MoO2Br* on tetragonal MoSi2(110) (Mo/Si termination) was studied in detailed balance with unit sticking on rev-vdW-DF2 (remark: this method missed its lab check on binding energies), where its log10(k_d/s⁻¹) for desorption at 200 °C equals -30.0, its log10(k_d/s⁻¹) for desorption at 300 °C equals -21.6 and its log10(k_d/s⁻¹) for desorption at 400 °C equals -15.7.

Within detailed balance with unit sticking on optB88-vdW//rev-vdW-DF2, SiCl4 adsorbed on Ni(111) (remark: the same calculation in rev-vdW-DF2 missed its lab check on binding energies) is found to have a log10(k_d/s⁻¹) for desorption at 200 °C of 10.2, a log10(k_d/s⁻¹) for desorption at 300 °C of 11.0 and a log10(k_d/s⁻¹) for desorption at 400 °C of 11.6.

CH3CH2CH2CH3 adsorbed on Co/Si-terminated CoSi2(110) was studied in detailed balance with unit sticking on optB88-vdW//rev-vdW-DF2 (remark: the same calculation in rev-vdW-DF2 missed its lab check on binding energies), where its log10(k_d/s⁻¹) for desorption at 200 °C equals 10.3, its log10(k_d/s⁻¹) for desorption at 300 °C equals 11.2 and its log10(k_d/s⁻¹) for desorption at 400 °C equals 11.8.

Pt(CH3)3Cp adsorbed on Pt(111) was studied in detailed balance with unit sticking on rev-vdW-DF2 (remark: this method missed its lab check on binding energies), where its log10(k_d/s⁻¹) for desorption at 200 °C equals 4.8, its log10(k_d/s⁻¹) for desorption at 300 °C equals 7.1 and its log10(k_d/s⁻¹) for desorption at 400 °C equals 8.7.

Within detailed balance with unit sticking on r2SCAN+rVV10//rev-vdW-DF2, SiF4 adsorbed on Ir(100) (remark: the same calculation in rev-vdW-DF2 missed its lab check on binding energies) is found to have a log10(k_d/s⁻¹) for desorption at 200 °C of 11.9, a log10(k_d/s⁻¹) for desorption at 300 °C of 12.3 and a log10(k_d/s⁻¹) for desorption at 400 °C of 12.6.

Within detailed balance with unit sticking on RPBE//rev-vdW-DF2, CH3F(ads) on the mixed Si–Ti termination of C54-TiSi2(131) (unit cell edges a < b < c) (remark: the same calculation in rev-vdW-DF2 missed its lab check on binding energies) is found to have a log10(k_d/s⁻¹) for desorption at 200 °C of 12.1, a log10(k_d/s⁻¹) for desorption at 300 °C of 12.5 and a log10(k_d/s⁻¹) for desorption at 400 °C of 12.8.

Within detailed balance with unit sticking on optB88-vdW//rev-vdW-DF2, Ni(CO)4 adsorbed on Al-terminated Ni2Al3(10-11) (remark: the same calculation in rev-vdW-DF2 missed its lab check on binding energies) is found to have a log10(k_d/s⁻¹) for desorption at 200 °C of -5.7, a log10(k_d/s⁻¹) for desorption at 300 °C of -1.4 and a log10(k_d/s⁻¹) for desorption at 400 °C of 1.7.

Within detailed balance with unit sticking on RPBE//rev-vdW-DF2, cyclo[CH(SiH3)CHCHCHCH] ring on Ni/Si-terminated NiSi(010) with lattice constants b < a < c (remark: the same calculation in rev-vdW-DF2 missed its lab check on binding energies) is found to have a log10(k_d/s⁻¹) for desorption at 200 °C of 9.3, a log10(k_d/s⁻¹) for desorption at 300 °C of 11.2 and a log10(k_d/s⁻¹) for desorption at 400 °C of 12.5.

Within detailed balance with unit sticking on r2SCAN+rVV10//rev-vdW-DF2, CF2CCHCCF on the Al/Cu-terminated (101) facet of the θ phase of CuAl2 (remark: the same calculation in rev-vdW-DF2 missed its lab check on binding energies) is found to have a log10(k_d/s⁻¹) for desorption at 200 °C of -23.9, a log10(k_d/s⁻¹) for desorption at 300 °C of -16.2 and a log10(k_d/s⁻¹) for desorption at 400 °C of -10.8.

Within detailed balance with unit sticking on rev-vdW-DF2, Al(Me-amd)(CH3)2 adsorbed on Al-terminated NiAl(100) (Me-amd: N,N'-dimethylacetamidinate) (remark: this method missed its lab check on binding energies; some starts fell apart, so it may be short-lived) is found to have a log10(k_d/s⁻¹) for desorption at 200 °C of -10.3, a log10(k_d/s⁻¹) for desorption at 300 °C of -4.7 and a log10(k_d/s⁻¹) for desorption at 400 °C of -0.7.

Al(CH3)3 adsorbed on Al/Ru-terminated RuAl(110) was studied in detailed balance with unit sticking on optB88-vdW//rev-vdW-DF2 (remark: the same calculation in rev-vdW-DF2 missed its lab check on binding energies), where its log10(k_d/s⁻¹) for desorption at 200 °C equals 0.2, its log10(k_d/s⁻¹) for desorption at 300 °C equals 3.3 and its log10(k_d/s⁻¹) for desorption at 400 °C equals 5.5.

Al(N(CH3)2)3 adsorbed on Al-terminated D023-ZrAl3(110) was studied in detailed balance with unit sticking on optB88-vdW//rev-vdW-DF2 (remark: the same calculation in rev-vdW-DF2 missed its lab check on binding energies), where its log10(k_d/s⁻¹) for desorption at 200 °C equals -10.7, its log10(k_d/s⁻¹) for desorption at 300 °C equals -5.4 and its log10(k_d/s⁻¹) for desorption at 400 °C equals -1.7.

Within detailed balance with unit sticking on rev-vdW-DF2, CH3F adsorbed on Rh(100) (remark: this method missed its lab check on binding energies) is found to have a log10(k_d/s⁻¹) for desorption at 200 °C of 12.1, a log10(k_d/s⁻¹) for desorption at 300 °C of 12.3 and a log10(k_d/s⁻¹) for desorption at 400 °C of 12.5.